1. amorphous In-Ga-Zn oxide (In:Ga:Zn = 3:1:2), O atom (bonded to 3 In and 1 Zn; 3.99 Å from the defect) at an O vacancy holding two H (charge +2; as one H on metal and a hydroxyl; the missing O was bonded to 1 In and 2 Zn; nearest metals Zn at 1.9 Å, Zn at 2.0 Å, In at 2.1 Å, In at 3.3 Å and Ga at 3.4 Å): LAK on r2SCAN geometries (remark: such values missed their lab check; a learned potential made the glass) C_Q (e²qQ/h) of ¹⁷O 0.86 MHz
2. amorphous GaZnO_x (Ga/Zn = 2/1), O atom (bonded to 1 Ga and 3 Zn at 1.87 to 2.22 Å), defect-free, melt-quenched sample 7: r2SCAN with semicore states (remark: such values missed their lab check; a learned potential made the glass; the sign means little, as η is near 1) C_Q (e²qQ/h) of ¹⁷O -2.46 MHz
3. amorphous InGaO_x (In/Ga = 1/5), O atom (neighbours Ga at 1.84 Å (which has 4 O), Ga at 1.89 Å (4 O), Ga at 1.95 Å (5 O); 2.39 Å from the defect) at an O vacancy holding one H (charge +1; as H on metal; the missing O was bonded to 4 Ga; nearest metals Ga at 1.9 Å, Ga at 2.2 Å, Ga at 2.3 Å, Ga at 2.5 Å and Ga at 3.3 Å): LAK on r2SCAN geometries (remark: such values missed their lab check; a learned potential made the glass) C_Q (e²qQ/h) of ¹⁷O 6.10 MHz, EFG tensor asymmetry 0.47
4. amorphous InZnO_x (In/Zn = 2/1), O atom (bonded to 3 In at 2.08 to 2.13 Å), defect-free, melt-quenched sample 8: LAK on r2SCAN geometries (remark: such values missed their lab check; a learned potential made the glass) C_Q (e²qQ/h) of ¹⁷O 3.09 MHz
5. amorphous InZnO_x (In/Zn = 1/5), O atom (bonded to 4 Zn; 3.85 Å from the defect) at interstitial H (charge -1; as a hydroxyl; nearest metals Zn at 2.3 Å, Zn at 2.3 Å, Zn at 2.5 Å, Zn at 2.5 Å and In at 2.6 Å): LAK on r2SCAN geometries (remark: such values missed their lab check; a learned potential made the glass; it may ionize in a larger cell; metals trap two of the electrons, and in HSE06 such forms are almost never as stable as charge +1) C_Q (e²qQ/h) of ¹⁷O 4.11 MHz
6. amorphous InZnO_x (In/Zn = 5/1), O atom (bonded to 4 In; 3.15 Å from the defect) at interstitial H (charge -1; as H on metal; nearest metals In at 1.9 Å, In at 1.9 Å, In at 3.1 Å, In at 3.3 Å and Zn at 3.4 Å): HSE06 on r2SCAN geometries (remark: such values missed their lab check; a learned potential made the glass; usually not the lowest form at this charge) C_Q (e²qQ/h) of ¹⁷O -2.55 MHz
7. amorphous GaZnO_x (Ga/Zn = 5/1), O atom (bonded to 3 Ga; 2.77 Å from the defect) at an O vacancy (charge +2; the missing O was bonded to 3 Ga; nearest metals Ga at 2.6 Å, Ga at 2.7 Å, Ga at 2.8 Å, Ga at 3.0 Å and Ga at 3.4 Å): LAK on r2SCAN geometries (remark: such values missed their lab check; a learned potential made the glass) C_Q (e²qQ/h) of ¹⁷O 5.71 MHz
8. amorphous In2O3, O atom (bonded to 4 In; 2.86 Å from the defect) at interstitial H (charge -1; as H on metal; nearest metals In at 1.7 Å, In at 2.2 Å, In at 2.6 Å, In at 2.8 Å and In at 2.9 Å): r2SCAN (remark: such values missed their lab check; a learned potential made the glass; usually not the lowest form at this charge; the sign means little, as η is near 1) C_Q (e²qQ/h) of ¹⁷O 1.19 MHz, EFG tensor asymmetry 0.95